Simulation summary

Calculations on the YIrSi3(100) surface (I4mm) (top layer YIrSi3, then YIrSi3) with r2SCAN meta-GGA yield a tensile surface stress averaged over directions of 2.7 N/m. Calculations on the LaAuSn(10-10) surface (P6_3mc) (top layer AuSn, then 2 La) with r2SCAN meta-GGA yield a tensile surface stress averaged over directions of 0.2 N/m. With r2SCAN meta-GGA, we obtain for the Sr3Zn4Ge4(114) surface (Immm) (top layer Ge, then Ge and SrZn) a tensile surface stress averaged over directions of 0.4 N/m. With r2SCAN meta-GGA, we obtain for the TaMoN(100) surface (P4/nmm) (top layer TaMoN, then TaMoN) a tensile surface stress averaged over directions of 2.0 N/m. With r2SCAN meta-GGA, we obtain for the LaPtZn3(001) surface (Cmcm) (top layer half a plane of Zn, then LaPtZn) a tensile surface stress averaged over directions of 0.3 N/m. Calculations on the Fe3Co(110) surface (Cmcm) (top layer FeCo, then 2 Fe) with r2SCAN meta-GGA yield a tensile surface stress averaged over directions of 2.0 N/m. With r2SCAN meta-GGA, we obtain for the La2Co2Ga2C(20-1) surface (C2/m) (top layer Ga, then Co) a tensile surface stress averaged over directions of 1.1 N/m. With r2SCAN meta-GGA, we obtain for the Er2Fe2Si2C(100) surface (C2/m) (top layer half a plane of C, then Er) a tensile surface stress averaged over directions of 1.2 N/m.